Task: estimate the DFT (PBEsol) result for Sr3SnTi2O9 in Cmmm (+2.4% biaxial strain in the (001) plane, other dimensions held).
Answer: mean nearest-neighbor separation 2.129 Å, shortest bond length from Ti to its first coordination sphere 1.965 Å and maximum first-shell Ti–neighbour separation r_max 2.011 Å

Q: What does DFT (PBEsol) give for ordered Sn0.25Si0.75O2 in Cmmm, no. 65 (on the lattice of GeSi3O8)?
A: The mean nearest-neighbor separation is 1.772 Å and the average distance from the Sn site to its 6 nearest neighbors is 1.959 Å.

Q: What does DFT (PBE) give for NbCo3 in Pm-3m, no. 221 (on the lattice of NbRu3)?
A: The mean nearest-neighbor separation is 2.752 Å and the average distance from the Co site to its 12 nearest neighbors is 2.752 Å.

Q: What does DFT (PBEsol) give for AgAl in R-3m, no. 166 (-3% uniaxial strain along [1-100], other dimensions held)?
A: The mean nearest-neighbor separation is 2.739 Å, the shortest bond length from Ag to its first coordination sphere is 2.739 Å and the maximum first-shell Ag–neighbour separation r_max is 2.915 Å.

Q: What does DFT (PBEsol) give for MgZn2Se3 in P3m1, no. 156 (on the lattice of MgZn2S3)?
A: The mean nearest-neighbor separation is 2.352 Å and the average distance from the Se site to its 4 nearest neighbors is 2.363 Å.

Task: estimate the r2SCAN meta-GGA result for CoPd3 in P63/mmc, no. 194 (on the lattice of CoNi3).
Answer: mean nearest-neighbor separation 2.431 Å and average distance from the Pd site to its 12 nearest neighbors 2.468 Å

Q: What does DFT (PBEsol) give for PdPt2Co3O6 in C2/m, no. 12 (+2.4% biaxial strain in the (001) plane, other dimensions held)?
A: The mean nearest-neighbor separation is 1.933 Å, the shortest bond length from Pt to its first coordination sphere is 1.996 Å and the maximum first-shell Pt–neighbour separation r_max is 1.996 Å.

Q: What does DFT (PBEsol) give for LaZn2Pt3 in Cmmm, no. 65 (+1.6% uniaxial strain along [010], other dimensions held)?
A: The mean nearest-neighbor separation is 2.705 Å, the shortest bond length from Pt to its first coordination sphere is 2.618 Å and the maximum first-shell Pt–neighbour separation r_max is 3.415 Å.

Task: estimate the DFT (PBE) result for LaNdBi2 in R-3m, no. 166 (+3% biaxial strain in the (0001) plane, other dimensions held).
Answer: mean nearest-neighbor separation 3.369 Å, shortest bond length from La to its first coordination sphere 3.388 Å and maximum first-shell La–neighbour separation r_max 3.388 Å

Q: What does r2SCAN meta-GGA give for Pb2ZrSnSe6 in Cm, no. 8 (+1.5% shear strain between [100] and [010])?
A: The mean nearest-neighbor separation is 2.595 Å, the shortest bond length from Sn to its first coordination sphere is 2.479 Å and the maximum first-shell Sn–neighbour separation r_max is 2.632 Å.

Q: What does DFT-LDA give for titanium dioxide (TiO2) in Fm-3m, no. 225 (on the lattice of HfO2)?
A: The mean nearest-neighbor separation is 2.159 Å and the average distance from the Ti site to its 8 nearest neighbors is 2.159 Å.

Q: What does DFT (PBEsol) give for HfCr3N4 in Cmmm (on the lattice of HfTi3N4)?
A: The mean nearest-neighbor separation is 2.115 Å and the average distance from the Cr site to its 6 nearest neighbors is 2.127 Å.

Q: What does DFT (PBEsol) give for LaRu3As2 in P6/mmm, no. 191 (+1.6% biaxial strain in the (0001) plane, other dimensions held)?
A: The mean nearest-neighbor separation is 2.625 Å, the shortest bond length from La to its first coordination sphere is 3.317 Å and the maximum first-shell La–neighbour separation r_max is 3.705 Å.

Q: What does DFT (PBEsol) give for Hf2TiNb4N7 in Imm2, no. 44 (+1.12% shear strain between [100] and [001])?
A: The mean nearest-neighbor separation is 2.160 Å, the shortest bond length from Hf to its first coordination sphere is 2.164 Å and the maximum first-shell Hf–neighbour separation r_max is 2.196 Å.

Q: What does DFT (PBE) give for Ca4ZnO5 in I4/mmm, no. 139 (+1.6% uniaxial strain along [001], other dimensions held)?
A: The mean nearest-neighbor separation is 2.289 Å, the shortest bond length from Zn to its first coordination sphere is 2.211 Å and the maximum first-shell Zn–neighbour separation r_max is 2.393 Å.

Q: What does DFT (PBE) give for a freestanding sheet of indium monosulfide (InS) (on the lattice of InSe)?
A: The mean nearest-neighbor separation is 2.578 Å, the z_max − z_min of the atomic positions is 3.002 Å and the average distance from the S site to its 3 nearest neighbors is 2.583 Å.